## monoclinic IrSrO$_3$, (010)-oriented surface
r²SCAN results
surface energy σ: 1.05 J/m2

## SnIn$_5$ [Cmmm, no. 65], (151)-oriented surface
r²SCAN results
remark: perhaps lowered by a distortion
surface energy σ: 0.29 J/m2

## VNb$_2$C$_2$ [C2/m, no. 12], (101)-oriented surface
r²SCAN results
surface energy σ: 2.36 J/m2

## Zr3Ge [P42/n], (201) surface
r²SCAN results
surface energy σ: 1.90 J/m2